Computed values

Cd incorporated on the N sublattice (Cd(N)) in hexagonal niobium mononitride in No. 187 was studied in DFT-r2SCAN (remark: not checked against measurements; a structure wasn't relaxed in its final electronic state), where its solution energy of Cd relative to bulk Cd and N2 equals 12.90 eV.
Within optB86b-vdW on r²SCAN geometries, Zn incorporated on the C sublattice (Zn(C)) in hexagonal tungsten carbide in No. 187 (chemical-potential range limited by precipitation of the pure elements or by vacancies forming spontaneously, without other compounds as competing phases) (remark: not checked against measurements) is found to have a solution energy of Zn under W-rich conditions, relative to bulk Zn of 6.19 eV and a solution energy of Zn under C-rich conditions, relative to bulk Zn of 6.68 eV.
an extra Ir atom in amorphous Ta3N5 (charge +1, Fermi level at mid-gap, mean over cells' lowest sites) was studied in HSE06 on r²SCAN geometries (remark: not checked against measurements; a learned potential made the glass), where its dissolution energy with respect to a free Ir atom equals -6.40 eV.
Li incorporated on the Ru sublattice (Li(Ru)) in cubic RuTi in No. 221 was studied in optB86b-vdW on r²SCAN geometries (remark: not checked against measurements), where its dissolution energy of Li with elemental bulk Li and Ru as reference states equals 1.88 eV.
Within r²SCAN+rVV10 on r²SCAN geometries, interstitial Rh in amorphous La2O3 (q = +2 e, Fermi level in mid-gap, arithmetic mean over the global-minimum sites of the cells) (remark: not checked against measurements; a learned potential made the glass; the glass settled further in some cells) is found to have a solution energy with respect to elemental bulk Rh of 1.42 eV and a dissolution energy with respect to a free Rh atom of -4.36 eV.
One NH3 molecule in Si52N56H16 supercell representing Si-rich amorphous SiN:H with 13 at% H (most stable site in a single supercell, center 2.31 Å from the nearest unperturbed host atom, shortest guest–host distance d(N–Si) = 1.99 Å) was studied in r²SCAN+rVV10 (remark: not checked against measurements; the glass is a bond-switching model; for the intact gas, which may also react with the glass), where its binding energy of the dissolved species in the host (free gas as zero, negative if bound) equals -0.96 eV and its ZPE term in the dissolution energy equals 0.16 eV.
Ga on C's site in TaC in Fm-3m (rich limits set by the pure elements or spontaneous vacancies, ignoring other compounds) was studied in RPBE on r²SCAN geometries (remark: not checked against measurements), where its solution energy of Ga under Ta-rich conditions, relative to bulk Ga equals 4.12 eV and its solution energy of Ga under C-rich conditions, relative to bulk Ga equals 4.54 eV.
Within RPBE on r²SCAN geometries, interstitial Bi in amorphous Ru80P20 (largest interstitial voids as initial sites, relaxed, arithmetic mean over sites) (remark: not checked against measurements; a learned potential made the glass) is found to have a solution energy with respect to elemental bulk Bi of 2.17 eV.
Cu incorporated on the Pt sublattice (Cu(Pt)) in cubic platinum dialuminide in No. 225 (chemical-potential range limited by precipitation of the pure elements or by vacancies forming spontaneously, without other compounds as competing phases) was studied in PBEsol on r²SCAN geometries (remark: not checked against measurements), where its solution energy of Cu under Pt-rich conditions, relative to bulk Cu equals 2.04 eV and its solution energy of Cu under Al-rich conditions, relative to bulk Cu equals -0.55 eV.
an extra Ir atom in amorphous SiO2 with one OH group to six Si (charge +3, Fermi level at mid-gap, mean over cells' lowest sites) was studied in PBEsol on r²SCAN geometries (remark: not checked against measurements; the glass is a bond-switching model), where its solution energy with respect to elemental bulk Ir equals 10.47 eV and its dissolution energy with respect to a free Ir atom equals 2.10 eV.
Pd incorporated on the Ti sublattice (Pd(Ti)) in hexagonal AlCTi2 in No. 194 was studied in PBEsol on r²SCAN geometries (remark: not checked against measurements), where its dissolution energy of Pd with elemental bulk Pd and Ti as reference states equals 2.11 eV.
Within DFT-r2SCAN, an extra Ir atom in amorphous TiO2 (charge +2, Fermi level at mid-gap, mean over cells' lowest sites) (remark: not checked against measurements; a learned potential made the glass) is found to have a solution energy with respect to elemental bulk Ir of 1.08 eV and a dissolution energy with respect to a free Ir atom of -6.02 eV.
interstitial Zn in amorphous ZrSiO4 (q = +1 e, Fermi level in mid-gap, arithmetic mean over the global-minimum sites of the cells) was studied in r²SCAN+rVV10 on r²SCAN geometries (remark: not checked against measurements; a learned potential made the glass; charge or spin leaves the guest in some cells), where its solution energy with respect to elemental bulk Zn equals 0.36 eV and its dissolution energy with respect to a free Zn atom equals -1.32 eV.
Within optB86b-vdW on r²SCAN geometries, Fe incorporated on the Si sublattice (Fe(Si)) in orthorhombic titanium monosilicide in No. 62 (chemical-potential range limited by precipitation of the pure elements or by vacancies forming spontaneously, without other compounds as competing phases) (remark: not checked against measurements) is found to have a solution energy of Fe under Ti-rich conditions, relative to bulk Fe of -0.05 eV and a solution energy of Fe under Si-rich conditions, relative to bulk Fe of 1.50 eV.
Within optB86b-vdW on r²SCAN geometries, Zr incorporated on the Ta sublattice (Zr(Ta)) in tetragonal N3Ta4 in No. 139 (vacancy-ordered rock-salt structure, lowest-energy inequivalent site) (remark: not checked against measurements) is found to have a dissolution energy of Zr with elemental bulk Zr and Ta as reference states of -1.32 eV.
Within DFT-r2SCAN, Re incorporated on the Ti sublattice (Re(Ti)) in tetragonal CNTi2 in No. 141 (ordered alloy) (remark: not checked against measurements) is found to have a dissolution energy of Re with elemental bulk Re and Ti as reference states of 3.62 eV.
Li in an interstitial position (Li(i)) in hexagonal vanadium aluminum carbide in No. 194 was studied in optB86b-vdW on r²SCAN geometries (remark: not checked against measurements), where its Li defect formation energy (reference: elemental bulk Li) equals 2.58 eV.
Within PBEsol on r²SCAN geometries, interstitial Ag in amorphous LaAlO3 (charge state 0, averaged over the lowest-energy site in each cell) (remark: not checked against measurements; a learned potential made the glass) is found to have a solution energy with respect to elemental bulk Ag of 2.43 eV and a dissolution energy with respect to a free Ag atom of -0.66 eV.
Within PBEsol on rescaled r²SCAN geometries, the bound O–vacancy pair, with the vacancy on the Si site, in hexagonal niobium disilicide in No. 180 (Si vacancy creation plus O insertion beside 1 Si, chemical potentials set by O2 gas and pure silicon) (remark: not checked against measurements) is found to have a heat of solution without zero-point correction of 0.71 eV and a ΔE_sol (with r2SCAN ZPE correction) of 0.74 eV.
an interstitial Mn in p-OSG (SiCOH), CH3/Si = 2/3 (q = +2 e, Fermi level in mid-gap, arithmetic mean over the global-minimum sites of the cells) was studied in HSE06 on r²SCAN geometries (remark: not checked against measurements; the glass is a bond-switching model), where its dissolution energy with respect to a free Mn atom equals -0.66 eV.
Within RPBE on r²SCAN geometries, an extra Zr atom in amorphous Ru70Ta30 (relaxed from the largest voids, mean over sites) (remark: not checked against measurements; a learned potential made the glass) is found to have a solution energy with respect to elemental bulk Zr of -0.50 eV and an insertion energy at the transition state of the easiest hop, with respect to bulk Zr of 1.40 eV.
Within r²SCAN+rVV10 on r²SCAN geometries, an extra Ni atom in amorphous SiOCN with 11% H (charge -1, Fermi level at mid-gap, mean over cells' lowest sites) (remark: not checked against measurements; the glass is a bond-switching model) is found to have a solution energy with respect to elemental bulk Ni of 2.58 eV and a dissolution energy with respect to a free Ni atom of -2.27 eV.
Li on Si's site in RuSi in Pm-3m was studied in PBEsol on r²SCAN geometries (remark: not checked against measurements; may not be converged with the cell's size), where its dissolution energy of Li with elemental bulk Li and Si as reference states equals -0.42 eV.
Within DFT-r2SCAN, Sc incorporated on the Si sublattice (Sc(Si)) in orthorhombic titanium disilicide in No. 70 (remark: not checked against measurements) is found to have a dissolution energy of Sc with elemental bulk Sc and Si as reference states of 1.11 eV.